First-principles data

Q: What does DD-PBE0 on HSE06 geometries give for Ca on Hf's site next to Nb on Hf's site in monoclinic HfO2 (P21/c) (charge 0, spin 1/2, about C1 symmetry, nucleus: O with 3 Hf at 2.04 to 2.19 Å, 2.79 Å from the atom with the most spin) (remark: this charge is never the stable one; the sign means little, as η is near 1)?
A: The quadrupole coupling eQVzz/h of ¹⁷O is 1.36 MHz.